- MgTa₂Se₃S in Pmn2₁: HSE06 (remark: doubtful: it includes the strain energy of another functional's geometry) mixing enthalpy with respect to Pnnm MgTa₂S₄ and Pnnm MgTa₂Se₄ 6.998 meV atom⁻¹
- Hf4TaSb4 in I4/m: LDA (remark: doubtful: it includes the strain energy of another functional's geometry) mixing enthalpy with respect to I4/m Hf₅Sb₄ and I4/m Ta₅Sb₄ -43.69 meV atom⁻¹
- ZrRhGa in P-62m, Sc_Zr, x_Sc = 16.7%: AM05 (remark: doubtful: the cell's symmetry or starting geometry may have kept it from a lower structure) average DOS within approximately ±0.4 eV of the Fermi level 0.630 states/eV per atom
- SnSi₃C₂Ge₂ in C2, Vac_Sn⁰, 32-site supercell: r²SCAN+D3(BJ)+SOC theoretical largest E_g near the Fermi energy 0.217 eV, theoretical energy separation between the highest filled and lowest empty states 0.000 eV
- Hf₂Cr₃Mn in R-3m, Zr_Hf, 1 out of 8: MACE-MPA-0 (machine-learned potential) substitution energy E_sub 0.19 eV
- TiV4Mo3 in P4/mmm, neutral Ti-on-V antisite, 32-atom cell: LDA average DOS within approximately ±0.4 eV of the Fermi level 1.271 states/eV per atom
- Ti2Nb5Pd in I4/mmm: PET-MAD-S 1.6 (machine-learned potential) cell volume per atom 17.2 Å3/atom
- Mg₂Cd₂S₃Se in R3m, Vac_S⁰ (site 1 of 3), 32-atom supercell, elemental reference states: HSE06 (remark: doubtful: it includes the strain energy of another functional's geometry) E_f 3.89 eV
- LuScCu₂O₂Se₂ in P4mm, Hᵢ⁰, 32-site supercell: PBEsol theoretical largest E_g near the Fermi energy 0.883 eV, theoretical energy separation between the highest filled and lowest empty states 0.000 eV
- Sc₃In₃TiSe₈ in R-3m: PBEsol theoretical energy separation between the highest filled and lowest empty states 0.000 eV
- CdInPSe in R3m: GW (G0W0 from PBEsol) theoretical electronic band gap 1.06 eV
- Sc6InGaAl4N12 in Cm: MACE-MPA-0 (machine-learned potential) shear modulus (VRH average) 54.46 GPa, Young's modulus E in the Hill approximation 145.8 GPa, highest phonon frequency at q = 0 for the cell used in the calculation 721.3 1/cm, mixing enthalpy with respect to P3m1 Sc₃GaAl₂N₆ and P3m1 Sc₃InAl₂N₆ -3.845 meV atom⁻¹, ν_VRH 0.339, polycrystalline longitudinal elastic wave velocity v_l 7.596 km/s
- Hf₃TiSe₄Te₄ in P3m1, Ta_Hf (next to 3 Se and 3 Te), 1 out of 9: rev-vdW-DF2 (remark: doubtful: it includes the strain energy of another functional's geometry) substitution energy E_sub 1.97 eV
- BaAsF(001) slab in Cmcm, t_film = 10.8 Å: vdW-DF average DOS within approximately ±0.2 eV of the Fermi level 0.170 states/eV per atom
- MnCo₂Al₃ in P4/mmm: r2SCAN (remark: doubtful) cell volume per atom 12.0 Å3/atom
- In8As7Sb in I-42m: HSE06 theoretical largest E_g near the Fermi energy 0.299 eV, theoretical energy separation between the highest filled and lowest empty states 0.299 eV
- MgCd2STe2 in Cm, (010) surface, 4.4 Å film: r2SCAN ionization energy 6.07 eV
- WMoCr(100) slab in P4/nmm, t_film = 6.1 Å: HSE06 E_vac − E_F 3.74 eV
- Y₅Si₃ in P6₃/mcm, Sr_Y (15-fold site), 1 out of 20: PBEsol substitution energy E_sub 1.12 eV
- Sc₄Al₃N₇ in C2/m, Vac_Al⁰ (site 1 of 2), 42-site supercell: r2SCAN (remark: doubtful: the moment doesn't fit the electron count, so bands are partly filled on this k-mesh) theoretical largest E_g near the Fermi energy 1.292 eV, theoretical energy separation between the highest filled and lowest empty states 0.000 eV
- Hf₃FeRh₂ in P4/mmm, Ag_Rh, 1 out of 8: PBEsol average DOS within approximately ±0.4 eV of the Fermi level 0.772 states/eV per atom, spin polarisation of the electronic states near the Fermi level 11.18 %, maximum spin magnetic moment on a single atom 0.787 μ_B
- lead(II,IV) oxide(100) slab in Pbam, t_film = 6.8 Å: PBEsol conduction band minimum below the vacuum level 4.55 eV
- pseudobrookite-type iron dititanate: r2SCAN maximum spin magnetic moment on a single atom 3.545 μ_B
- MnAgZn(110) slab in P4/nmm, t_film = 5.9 Å: r2SCAN surface energy σ 1.60 J/m²